DFT results

crystal	space group	system	theory	result	lab value
monoclinic CuIn2Sn2	C2/c, monoclinic	-	DFT (PBEsol)	length of lattice vector a 6.222 Å; lattice parameter b 11.79 Å; unit-cell edge length c 6.213 Å; ρ_calc 7.730 g/cm^3; mean nearest-neighbour distance 2.724 Å; β angle of the conventional unit cell 90.71 °	-
WMo3S8	-	sheet	r2SCAN meta-GGA	length of lattice vector a 3.183 Å; lattice parameter b 11.03 Å; mean nearest-neighbour distance 2.405 Å; thickness d from the bottommost to the topmost atom 3.112 Å; shortest W–neighbor distance in the first coordination shell 2.402 Å; maximum first-shell W–neighbour separation r_max 2.408 Å	-
orthorhombic InAl3P2As2	Pmm2, orthorhombic	under uniaxial strain of +0.8% in the [100] direction	r2SCAN meta-GGA	length of lattice vector a 4.037 Å; lattice parameter b 4.017 Å; unit-cell edge length c 11.33 Å; ρ_calc 3.684 g/cm^3; mean nearest-neighbour distance 2.431 Å; shortest As–neighbor distance in the first coordination shell 2.444 Å	-
monoclinic Ni3AuCu2Sn2	Pm, monoclinic	+1.2% equibiaxial strain in (001)	DFT (PBEsol)	length of lattice vector a 5.419 Å; lattice parameter b 4.366 Å; unit-cell edge length c 5.356 Å; ρ_calc 10.94 g/cm^3; mean nearest-neighbour distance 2.585 Å; shortest Cu–neighbor distance in the first coordination shell 2.512 Å	-
orthorhombic HoCr2Mn4Sn6	Cmm2, orthorhombic	-	DFT (PBE)	length of lattice vector a 5.417 Å; lattice parameter b 9.494 Å; unit-cell edge length c 9.029 Å	-
TiNb3Ru8Al4	R-3m	+2.4% biaxial strain in the (0001) plane	DFT (PBEsol)	length of lattice vector a 4.418 Å; unit-cell edge length c 41.46 Å; ρ_calc 8.836 g/cm^3; mean nearest-neighbour distance 2.578 Å; shortest Ru–neighbor distance in the first coordination shell 2.553 Å; maximum first-shell Ru–neighbour separation r_max 2.704 Å	-
orthorhombic TaNbMo2S8	Imm2, orthorhombic	+2% equibiaxial strain in (010)	PBE+D3(BJ)	length of lattice vector a 3.288 Å; lattice parameter b 23.84 Å; unit-cell edge length c 5.703 Å; ρ_calc 5.364 g/cm^3; mean nearest-neighbour distance 2.444 Å; shortest Ta–neighbor distance in the first coordination shell 2.451 Å	-
trigonal In4Te2SeS	P3m1, trigonal	-4.5% equibiaxial strain in (0001)	PBE+D3(BJ)	length of lattice vector a 3.957 Å; unit-cell edge length c 17.47 Å; ρ_calc 5.787 g/cm^3; mean nearest-neighbour distance 2.693 Å; shortest S–neighbor distance in the first coordination shell 2.559 Å; maximum first-shell S–neighbour separation r_max 2.559 Å	-
trigonal AuCuCoSn	P3m1, trigonal	-	DFT (PBEsol)	length of lattice vector a 3.954 Å; unit-cell edge length c 4.902 Å; ρ_calc 10.96 g/cm^3; mean nearest-neighbour distance 2.486 Å	-
orthorhombic Hf2Ti2CN3	Pmm2, orthorhombic	-	DFT (PBE)	length of lattice vector a 3.136 Å; lattice parameter b 4.454 Å; unit-cell edge length c 6.251 Å; ρ_calc 9.639 g/cm^3; mean nearest-neighbour distance 2.185 Å; shortest C–neighbor distance in the first coordination shell 2.190 Å	-
cubic Ru8Fe4B	Fd-3m, cubic	-	DFT (PBE)	length of lattice vector a 10.99 Å	-
orthorhombic EuPtGa	Pnma, orthorhombic	-	PBE+U	length of lattice vector a 7.352 Å; lattice parameter b 4.533 Å; unit-cell edge length c 7.863 Å	-
rhombohedral Li2CuInAs2	R3m, rhombohedral	at 10 GPa	DFT (PBEsol)	length of lattice vector a 4.052 Å; unit-cell edge length c 20.25 Å; ρ_calc 5.918 g/cm^3; mean nearest-neighbour distance 2.402 Å; mean distance between the indium site and the 4 closest atoms 2.594 Å	-
PtNi3Si4	Pm	+1.2% biaxial strain in the (010) plane	DFT (PBE)	length of lattice vector a 5.351 Å; lattice parameter b 3.372 Å; unit-cell edge length c 5.835 Å; ρ_calc 7.626 g/cm^3; mean nearest-neighbour distance 2.331 Å; shortest Ni–neighbor distance in the first coordination shell 2.273 Å	-
orthorhombic Sr2Zn3O5	Immm, orthorhombic	at 4 GPa	DFT (PBE)	length of lattice vector a 3.335 Å; lattice parameter b 4.215 Å; unit-cell edge length c 18.39 Å; ρ_calc 5.800 g/cm^3; mean nearest-neighbour distance 2.118 Å; mean distance between the strontium site and the 8 closest atoms 2.656 Å	-
Ruddlesden–Popper Sr3Ti2O7	I4/mmm, tetragonal	-	DFT (PBE)	length of lattice vector a 3.938 Å; unit-cell edge length c 20.50 Å; ρ_calc 4.916 g/cm^3; mean nearest-neighbour distance 2.128 Å; shortest Sr–neighbor distance in the first coordination shell 2.502 Å; maximum first-shell Sr–neighbour separation r_max 2.791 Å	a = 3.9, c = 20.38 Å (Sr3Ti2O7 type)